Computed values

We ran r2SCAN-L on KLiSi10O21 (P2/c) (element: Si) and found that its mean shielding of ²⁹Si is 422 ppm and its spread of ²⁹Si's shielding between its sites is 11 ppm.